First-principles data

We ran r²SCAN on r²SCAN+rVV10 geometries on a C atom (in C6H15O3Si; bonded to 2 H, O and C; one of 3 alike) of reacted Si(OEt)4 (split into C6H15O3Si (on O and Zn) and C2H5O (on Zn)) on clean amorphous InGaZnO₄ (at a coverage of 0.86/nm²) (remark: one small patch, and a learned potential made the glass; other products may be lower) and found that its ground-state Bader charge of C is 0.56 e, its q_Bader(C) with the core hole (hole charge included) is -0.57 e, its core-hole-induced increase in the adsorbate's Bader electron count (overestimates CT) is 0.13 and its max–min spread in initial-state C 1s chemical shifts among like atoms is 0.30 eV.